Simulation summary

VMnFeIn (space group F-43m), on the lattice of VMnFeAl
functional: PBEsol+DMFT
largest lasting moment of a d shell in the paramagnet: 0.676 μB
largest instantaneous moment of a d shell: 2.022 μB
mass enhancement of the quasiparticles: 1.610

Mn6PtPd (space group Fm-3m)
functional: PBEsol+DMFT
largest lasting moment of a d shell in the paramagnet: 1.530 μB
largest instantaneous moment of a d shell: 2.529 μB
mass enhancement of the quasiparticles: 3.292

Mn2IrCo2PdAl2 (space group Pmmm)
functional: PBEsol+DMFT
largest lasting moment of a d shell in the paramagnet: 3.590 μB
largest instantaneous moment of a d shell: 3.742 μB

V5Te2 (space group I4/mmm)
functional: PBEsol+DMFT
largest lasting moment of a d shell in the paramagnet: 0.313 μB
largest instantaneous moment of a d shell: 1.951 μB
mass enhancement of the quasiparticles: 1.321

RhAg6 (space group I4/mmm)
functional: PBEsol+DMFT
largest lasting moment of a d shell in the paramagnet: 0.302 μB
largest instantaneous moment of a d shell: 1.222 μB
mass enhancement of the quasiparticles: 1.290

Fe3Al2B2 (space group Cmmm)
functional: PBEsol+DMFT
largest lasting moment of a d shell in the paramagnet: 0.618 μB
largest instantaneous moment of a d shell: 1.776 μB
mass enhancement of the quasiparticles: 1.821

V5Se4 (space group I4/m), on the lattice of Cr5Se4
functional: PBEsol+DMFT
largest lasting moment of a d shell in the paramagnet: 0.472 μB
largest instantaneous moment of a d shell: 1.902 μB
mass enhancement of the quasiparticles: 1.596

GaMnRh2 (space group P4/mmm)
functional: PBEsol+DMFT
largest lasting moment of a d shell in the paramagnet: 3.832 μB
largest instantaneous moment of a d shell: 3.956 μB

ordered La2Ni2GeAs0.5P0.5 (space group Imm2)
functional: PBEsol+DMFT
largest lasting moment of a d shell in the paramagnet: 0.082 μB
largest instantaneous moment of a d shell: 1.010 μB
mass enhancement of the quasiparticles: 1.213

Mn3FePd4 (space group P2/m), -0.5% biaxial strain in the (001) plane
functional: PBEsol+DMFT
largest lasting moment of a d shell in the paramagnet: 3.926 μB
largest instantaneous moment of a d shell: 4.017 μB

K2CuC2O6 (space group Fdd2), at 9 GPa
functional: PBEsol+DMFT
largest lasting moment of a d shell in the paramagnet: 0.817 μB
largest instantaneous moment of a d shell: 0.920 μB

TlCdCrBr6 (space group P312)
functional: PBEsol+DMFT
largest lasting moment of a d shell in the paramagnet: 3.149 μB
largest instantaneous moment of a d shell: 3.324 μB

TiTe2 (space group P63mc)
functional: PBEsol+DMFT
largest lasting moment of a d shell in the paramagnet: 0.108 μB
largest instantaneous moment of a d shell: 1.538 μB
mass enhancement of the quasiparticles: 1.158

TiSi2-type TiGe2, +0.5% biaxial strain in the (010) plane
functional: PBEsol+DMFT
largest lasting moment of a d shell in the paramagnet: 0.094 μB
largest instantaneous moment of a d shell: 1.638 μB
mass enhancement of the quasiparticles: 1.117

Sc3CrN (space group Pm-3m)
functional: PBEsol+DMFT
remark: not the ground state
largest lasting moment of a d shell in the paramagnet: 4.393 μB
largest instantaneous moment of a d shell: 4.478 μB

PdTa2O6 (space group P42/mnm)
functional: PBEsol+DMFT
largest lasting moment of a d shell in the paramagnet: 1.606 μB
largest instantaneous moment of a d shell: 1.718 μB